Q: What does hybrid DFT (HSE06) give for Co_Hf in hafnium zirconate (HfZrO4) [Pc, monoclinic] (polar orthorhombic phase, Hf and Zr in alternate (001) planes, charge +1, spin 1, about C1 symmetry, nucleus: O with 2 Hf at 2.01 to 2.23 Å and 1 Zr at 2.16 Å, 4.01 Å from the atom with the most spin) (remark: a lower, rearranged state exists; the ground state is unsure)?
A: The site-projected net spin of p character (PAW sphere) is 0.035 electrons.

Q: What does DFT (r2SCAN) give for the Ga vacancy at the Ga core of the 90° Shockley partial in GaSb [F-43m] (Burgers vector 1/6⟨112⟩, line along ⟨110⟩, glide plane (111), core structure: glide set, with the double-period reconstruction, one defect per 17.3 Å of line) (remark: this method missed its lab check in Si)?
A: The defect–dislocation binding energy for q = 0, positive for attraction is 1.10 eV.

Task: estimate the TASK result for V_O + N near the interface of amorphous HfO2 on single-layer MoS2 (at a depth of 1.1 Å in amorphous HfO2 from interface 1) (remark: one site in one model; a metastable level in HSE06; the same calculation in HSE06 missed its lab check).
Answer: trap energy above the valence band of 1L MoS2, +2/+1 transition 0.26 eV

Q: What does PBE0-D3(BJ) on r²SCAN+rVV10 geometries give for one Ne atom in amorphous ZrSiO4 (remark: not checked against measurements; a learned potential made the glass)?
A: The solution energy at the most stable site (relative to the free gas, negative if bound, median of 5 cells) is 0.04 eV.

Task: estimate the LAK on r²SCAN geometries result for InAs (F-43m) with B on 1.56% of the In sites (2.8×10²⁰ cm⁻³) (periodic array of neutral dopants, at the undoped r2SCAN+rVV10 lattice, no spin-orbit coupling) (remark: not checked against measurements).
Answer: impurity scattering potential for electrons (rms matrix element times cell volume) at q = 0.45 Å⁻¹ and 1.25 eV from the conduction band edge 230 eV Å³

Task: estimate the r²SCAN+rVV10 result for the etch step *TiF + HCl(g) → *TiF-Cl + H (on 1 O) (HCl splitting its H-Cl bond) on fluorinated (110) surface of rutile TiO2 carrying 5.2 F/nm² in terminal positions and 5.2 F/nm² in bridging positions (periodic surface cell, 1.15 nm² in area) (remark: sensitive to the slab's thickness; the surface is metastable, as it has a lower form).
Answer: equilibrium length of the newly formed Ti-Cl bond in the optimized product structure 2.30 Å

Task: estimate the r²SCAN+rVV10 result for the etch step (*N)2(*NH)SiH + H2O(g) → (*N)(*NH)SiH(OH) + *NH (H2O breaking the Si-N back bond (to *N)) on β-Si3N4(0001) with 6.0 Si-H and 6.0 NH per nm² (1.50 nm² cell).
Answer: ΔZPE‡ (relative to the adsorbed state) -0.06 eV, change in zero-point energy from the separated reactants to the transition state 0.02 eV, vibrational zero-point correction to ΔE_ads of the unreacted molecule 0.08 eV and ZPE correction to ΔE_rxn (product relative to separated reactants) 0.12 eV

Task: estimate the DFT (r2SCAN) result for a nearest-neighbor Vac_Si–P_Si pair in 4H-carborundum [P6_3mc, hexagonal] (4H polytype, charge -2, C1 but nearly Cs symmetry, local vibrational mode: the 2nd highest of 3 found about its light atoms, mostly of atoms other than the defect's P, in a phonon gap).
Answer: fraction of the mode's kinetic energy on a C atom 1.86 Å from the defect's P atom 0.39, fraction of the mode's kinetic energy on a C atom 1.85 Å from the defect's P atom 0.21, fraction of the mode's kinetic energy on a C atom 1.84 Å from the defect's P atom 0.11 and kinetic energy distribution (KED) fraction for the P atom in the defect 0.03

Task: estimate the harmonic transition-state theory on optB88-vdW//rev-vdW-DF2 result for SiF3N(CH3)2(a) → N(CH3)2(a) + SiF3(a), CoSi2(110), Co/Si termination (remark: the same calculation in rev-vdW-DF2 missed its lab check on barriers; a lower path, on which other bonds change too, may exist).
Answer: decadic logarithm of the forward rate coefficient in s⁻¹ at 200 °C 4.2, decadic logarithm of the forward rate coefficient in s⁻¹ at 300 °C 5.6, decadic logarithm of the forward rate coefficient in s⁻¹ at 400 °C 6.6, base-10 logarithm of the per-site reverse rate constant in s⁻¹ at 300 °C and unit coverages -1.0 and log10 of the reactive sticking probability at 300 °C -6.7

Q: What does G0W0@ωB97X-D3(BJ)//ωB97X-D3(BJ) give for gaseous ZnMe(iBu) (name: isobutyl(methyl)zinc) (remark: not checked against measurements)?
A: The binding energy of occupied level 2, counted from the highest, with levels of like energy grouped is 11.0 eV, the binding energy of occupied level 3, counted from the highest, with levels of like energy grouped is 11.6 eV, the binding energy of occupied level 4, counted from the highest, with levels of like energy grouped is 12.3 eV, the binding energy of occupied level 5, counted from the highest, with levels of like energy grouped is 12.8 eV, the binding energy of occupied level 6, counted from the highest, with levels of like energy grouped is 13.4 eV and the binding energy of occupied level 7, counted from the highest, with levels of like energy grouped is 13.7 eV.

Task: estimate the binary-encounter-Bethe (BEB) theory on G0W0 levels//ωB97X-D3(BJ) result for gaseous furan (remark: this method missed its lab check).
Answer: peak total electron-impact ionisation cross-section 10.6 Å²

Q: What does DFT (LDA) give for a bilayer of α-In2Se3-type In2Te3 (fourfold side up) on α-In2Se3-type In2Te3 (fourfold side down) sliding from AbBcA BcAaB to AbBcA CaBbC stacking (stacking sequence read from the bottom up, capital letters denote anions) (remark: not checked against measurements; a layer's own planes slip at some shifts, so it may keep its form only by symmetry)?
A: The cell parameter a (kept at the isolated-layer value) is 4.264 Å.

Task: estimate the r²SCAN on HSE06 geometries result for Rh_i in alpha-aluminum(III) oxide [R-3c, rhombohedral] (charge 0, spin 1/2, about C1 symmetry, nucleus: O with 4 Al at 1.89 to 2.01 Å and 1 Rh at 2.41 Å, 2.41 Å from the atom with the most spin) (remark: the sign means little, as η is near 1).
Answer: electric quadrupole interaction constant eQV_zz/h of O-17 -1.51 MHz

Task: estimate the HSE06 on r²SCAN+rVV10 geometries result for the polar Pca2₁ phase of Hf0.5Zr0.5O2 with 6.25 cat.% Al and 3.12 cat.% W (stress-free, single Zr15Hf14Al2WO64 special quasirandom structure, collective polarization reversal through the nonpolar tetragonal intermediate) (remark: not checked against measurements; the tetragonal structure is distorted).
Answer: energy barrier for polarization reversal 26.3 meV per formula unit

Q: What does LAK on r²SCAN geometries give for an H atom (of a hydroxyl; nearest O at 1.005 and 1.61 Å; its O has Ga at 1.88 Å (which has 4 O), In at 2.11 Å (4 O)) at interstitial H (charge +1; as a hydroxyl; nearest metals Ga at 2.4 Å, Ga at 2.5 Å, In at 2.6 Å, Ga at 2.7 Å and In at 3.0 Å) in amorphous In-Ga-Zn oxide (In:Ga:Zn = 1:2:1) (remark: such values missed their lab check, which had only other elements; a learned potential made the glass)?
A: The ²H QCC (C_Q) is 0.174 MHz and the EFG tensor asymmetry is 0.09.

Task: estimate the harmonic transition-state theory on optB88-vdW//rev-vdW-DF2 result for H transfer from adsorbed CH3CH(CH3)NC(CH2)NCH(CH2)CH2 to the Ni/Si-terminated NiSi(010) surface (unit cell with b < a < c) to give CH3C(CH3)NC(CH2)NCH(CH2)CH2* and H* (remark: the same calculation in rev-vdW-DF2 missed its lab check on barriers).
Answer: decadic logarithm of the forward rate coefficient in s⁻¹ at 200 °C 4.0, decadic logarithm of the forward rate coefficient in s⁻¹ at 300 °C 5.7, decadic logarithm of the forward rate coefficient in s⁻¹ at 400 °C 7.0 and base-10 logarithm of the per-site reverse rate constant in s⁻¹ at 300 °C and unit coverages 7.6